Simulation summary

Q: What does PBEsol give for ScNiBi in F-43m, No. 216 (constrained to the ScNiSb lattice)?
A: The theoretical VBM–CBM gap is 0.19 eV.

Q: What does PBEsol give for BaZn4Si3 in P4/mmm, No. 123?
A: The theoretical VBM–CBM gap is 0.00 eV.

Task: estimate the r2SCAN result for PbPtAs2 in R3m, No. 160 (under 4 GPa).
Answer: average DOS within approximately ±0.2 eV of the Fermi level 0.430 states/eV per atom and Fermi velocity averaged over the Fermi surface 6.356 10⁵ m/s

Q: What does PBE give for MgRu6As2P2 in Amm2, No. 38?
A: The maximum distance from Mg to its first-shell neighbors is 2.991 Å.

Q: What does r2SCAN give for Ce2AsN2 in I4/mmm (at 2 GPa)?
A: The theoretical VBM–CBM gap is 0.00 eV.

Task: estimate the HSE06@PBE result for SnWO5 in Pmm2.
Answer: theoretical VBM–CBM gap 2.69 eV

Task: estimate the HSEsol result for PbSb2Te4 in I-4m2, No. 119.
Answer: theoretical VBM–CBM gap 0.00 eV

Q: What does PBEsol give for a 2D form of gallium selenide?
A: The E_vac − E_VBM is 5.88 eV.

Task: estimate the PBE result for TlBPAs in R3m, No. 160.
Answer: average volume per atom 21.1 Å³/atom

Task: estimate the r2SCAN result for AgMo3 in R-3m, No. 166 (remark: doubtful: it includes the strain energy of another functional's geometry).
Answer: E_form 0.62 eV per atom

Task: estimate the r2SCAN result for In2AlSb3 in P3m1, No. 156.
Answer: average volume per atom 33.0 Å³/atom

Task: estimate the PBEsol result for La2Mn2O7 in Fd-3m, No. 227 (constrained to the Y2Mn2O7 lattice).
Answer: theoretical VBM–CBM gap 0.90 eV

Q: What does PBE give for NbVN2 in P4/mmm, No. 123?
A: The average volume per atom is 10.0 Å³/atom.

Task: estimate the GFN1-xTB (tight binding) result for ZrSi5C6 in P3m1, No. 156 (remark: without LO-TO splitting).
Answer: highest optical phonon frequency at Γ 831 cm⁻¹

Task: estimate the r2SCAN result for ilmenite-type manganese metagermanate in R-3, No. 148 (under 15 GPa).
Answer: average electron effective mass 0.35 m₀

Task: estimate the LDA result for ordered In0.5Ga0.5N in P-4m2, No. 115.
Answer: ρ 6.794 g/cm3, average distance from each atom to its closest neighbor 1.997 Å, lattice parameter a 3.308 Å, c-axis length 4.746 Å and ⟨d⟩ from the N site to its 4 NNs 2.039 Å